Calculated properties

[PBE0-D3(BJ)/SMD//B3LYP-D4] the aqueous oxidation of the Si-Si bond of Si(SiH3)2F-SiH3 (a cluster model of silicon) by H2SO5, 3 further explicit waters, etchant at 1 mol/L, its parts already together, an alternative to the lowest path found, one-step oxidation (remark: this method missed its lab check): maximum Gibbs energy rise from the reactants or any minimum to a later transition state at 25 °C = 97.6 kJ mol⁻¹
[ωB97M-V/C-PCM//B3LYP-D4] aqueous-phase hydrolysis of the Si-O linkage by H3O⁺ in the Si(OSiH3)F2-OSiH3 cluster representing SiO2, extra explicit waters: 2, etchant: 1 M, mechanism: associative, path: alternative to the lowest found (remark: this method missed its lab check; probably too high, as the hydronium must stay beside the bond): maximum Gibbs energy rise from the reactants or any minimum to a later transition state at 25 °C = 94.2 kJ mol⁻¹
[ωB97M-V/SMD//B3LYP-D4] aqueous cleavage of the Si-C bond of Si(OH)2-CH2 in the ring Si(OH)2CH2(SiH2CH2) (a cluster model of SiC or SiCO) by OH⁻, associative attack at 1 molar etchant, with 3 more water molecules included explicitly (remark: this method missed its lab check): maximum Gibbs energy rise from the reactants or any minimum to a later transition state at 25 °C = 46.7 kJ mol⁻¹, log10 k (Eyring, per bond, k in s⁻¹, 25 °C, 1 M etchant) = 4.6, log k2 (Eyring, per bond, k2 in M⁻¹ s⁻¹, 25 °C, infinite dilution) = 4.9
[ωB97M-V/C-PCM//B3LYP-D4] aqueous Ge-Si scission with the HF/H3O⁺ pair as the etchant (GeH3-SiH3 cluster for SiGe), 3 further explicit waters, etchant at 1 mol/L, its parts already together, an alternative to the lowest path found, dissociative path (remark: this method missed its lab check; rough, as a constrained structure stands in for a saddle; ωB97M-V's barriers for Ge and SiGe are far above those from measured etch rates): maximum Gibbs energy rise from the reactants or any minimum to a later transition state at 25 °C = 204.1 kJ mol⁻¹
[LC-ωPBE-D3(BJ)/SMD//B3LYP-D4] aqueous-phase HF attack that cleaves the Ge–O bond of the Ge-silicate model cluster GeF3-OSi(OH)3, associative attack at 1 molar etchant, with 3 more water molecules included explicitly (remark: this method missed its lab check): maximum Gibbs energy rise from the reactants or any minimum to a later transition state at 25 °C = 42.0 kJ mol⁻¹, log10 k (Eyring, per bond, k in s⁻¹, 25 °C, 1 M etchant) = 5.4
[ωB97M-V/C-PCM//B3LYP-D4] cleavage of the SiH2-Si back bond (the Si-Si bond) by water with NH3 as helper on an edge of a ten-atom Si cluster capped with H, representing a Si(100) face, in aqueous solution, with 3 extra water molecules treated explicitly, 1 mol L⁻¹ etchant, direct pathway involving no adduct (remark: this method missed its lab check): maximum Gibbs energy rise from the reactants or any minimum to a later transition state at 25 °C = 79.6 kJ mol⁻¹, log10 k (Eyring, per bond, k in s⁻¹, 25 °C, 1 M etchant) = -1.2
[ωB97M-V/SMD//B3LYP-D4] Si–N bond cleavage by aqueous H2PO4⁻ in the silicon nitride cluster model SiH(OH)2-NHSiH3, extra explicit waters: 3, etchant: 1 M, mechanism: associative, path: alternative to the lowest found (remark: this method missed its lab check; rough, as a constrained structure stands in for a saddle; ωB97M-V's Si-N barriers are far below those from measured etch rates): maximum Gibbs energy rise from the reactants or any minimum to a later transition state at 25 °C = 63.7 kJ mol⁻¹
[LC-ωPBE-D3(BJ)/SMD//B3LYP-D4] the aqueous oxidation of the Si-H bond of Si(SiH3)2(OH)-H (a cluster model of silicon) by H2SO5, 3 further explicit waters, etchant at 1 mol/L, its parts already together, an alternative to the lowest path found, one-step oxidation (remark: this method missed its lab check): maximum Gibbs energy rise from the reactants or any minimum to a later transition state at 25 °C = 141.5 kJ mol⁻¹
[ωB97M-V/SMD//B3LYP-D4] aqueous-phase reaction of HF2⁻ with Ge(GeH3)(OH)F-GeH3 (Ge cluster model) that breaks the Ge-Ge bond, associative attack at 1 molar etchant, with 3 more water molecules included explicitly (remark: this method missed its lab check; ωB97M-V's barriers for Ge and SiGe are far above those from measured etch rates): maximum Gibbs energy rise from the reactants or any minimum to a later transition state at 25 °C = 124.6 kJ mol⁻¹, log10 k (Eyring, per bond, k in s⁻¹, 25 °C, 1 M etchant) = -9.0, log k2 (Eyring, per bond, k2 in M⁻¹ s⁻¹, 25 °C, infinite dilution) = -9.0
[ωB97M-V/SMD//B3LYP-D4] aqueous Ti-O scission with H3PO4 as the etching species (Ti(OH)3-OTi(OH)3 cluster for TiO2), no further explicit waters, etchant at 1 mol/L, an alternative to the lowest path found, a path on which the metal first binds the new group (remark: this method missed its lab check; the metal has fewer neighbors than in many solids, so may react far more easily than its film; the metal may hold too few waters; ωB97M-V's barriers on metals are below measured ones; forms with a further bridge, which can be much lower, were left out): maximum Gibbs energy rise from the reactants or any minimum to a later transition state at 25 °C = 60.8 kJ mol⁻¹
[r2SCAN-D4/SMD//B3LYP-D4] the aqueous cleavage of the Si-N bond of SiF3-N(CH3)2 (a cluster model of SiCN) by OH⁻, 3 further explicit waters, etchant at 1 mol/L, associative path (remark: this method missed its lab check; ωB97M-V's Si-N barriers are far below those from measured etch rates): maximum Gibbs energy rise from the reactants or any minimum to a later transition state at 25 °C = 40.7 kJ mol⁻¹, log10 k (Eyring, per bond, k in s⁻¹, 25 °C, 1 M etchant) = 5.7
[ωB97M-V/SMD//B3LYP-D4] the aqueous cleavage of the Si-H bond of Si(GeH3)3-H (a cluster model of SiGe) by water (helped by H3PO4), 3 further explicit waters, etchant at 1 mol/L, direct path with no adduct (remark: this method missed its lab check): maximum Gibbs energy rise from the reactants or any minimum to a later transition state at 25 °C = 147.6 kJ mol⁻¹, log10 k (Eyring, per bond, k in s⁻¹, 25 °C, 1 M etchant) = -13.1, log k2 (Eyring, per bond, k2 in M⁻¹ s⁻¹, 25 °C, infinite dilution) = -13.1
[PBE0-D3(BJ)/SMD//B3LYP-D4] cleavage of Si-O in Si(OH)3-OC(O)CH3 (cluster model for deposited SiO2) by anionic OH⁻, in water, extra explicit waters: 3, etchant: 1 M, mechanism: associative, path: alternative to the lowest found (remark: this method missed its lab check): maximum Gibbs energy rise from the reactants or any minimum to a later transition state at 25 °C = 58.7 kJ mol⁻¹
[r2SCAN-D4/SMD//B3LYP-D4] Si–O bond cleavage in the low-k organosilicate cluster model Si(OSiH3)(CH3)2–OSiH3 by OH⁻ with N(CH3)4⁺ in aqueous solution, microsolvated by 3 additional H2O, c(preassociated etchant) = 1 mol/L, associative path (remark: this method missed its lab check): maximum Gibbs energy rise from the reactants or any minimum to a later transition state at 25 °C = 60.2 kJ mol⁻¹, log₁₀(k_TST/s⁻¹) per bond (25 °C, [preassociated etchant] = 1 M) = 2.3
[DLPNO-CCSD(T)/CBS//B3LYP-D4 plus ωB97M-V/SMD solvation] attack by two HF(aq) on the SiN_x model cluster SiH(OH)2-NHSiH3 with rupture of the Si–N bond, microsolvated by 3 additional H2O, c(preassociated etchant) = 1 mol/L, associative path (remark: this method missed its lab check; ωB97M-V's Si-N barriers are far below those from measured etch rates): maximum Gibbs energy rise from the reactants or any minimum to a later transition state at 25 °C = 53.5 kJ mol⁻¹, log₁₀(k_TST/s⁻¹) per bond (25 °C, [preassociated etchant] = 1 M) = 3.4
[LC-ωPBE-D3(BJ)/SMD//B3LYP-D4] oxidative attack of H2O2 on the Ga–Sb bond of the GaCl2(H2O)–SbH2 cluster model of GaSb in water, 3 further explicit waters, etchant at 1 mol/L, a second alternative to the lowest path found, multistep oxidation (remark: this method missed its lab check; the vibrations don't confirm a saddle; the metal has fewer neighbors than in many solids, so may react far more easily than its film; the metal may hold too few waters; ωB97M-V's barriers on metals are below measured ones): maximum Gibbs energy rise from the reactants or any minimum to a later transition state at 25 °C = 135.0 kJ mol⁻¹